When NaCl (100) [Fm-3m] grown on Ta3N5 (001) [Cmcm] is calculated with r2SCAN+rVV10, the interfacial work of separation is 0.672 J/m^2, the minimum atom–atom distance between film and substrate is 2.37 Å and the interface dipole is -0.338 eV.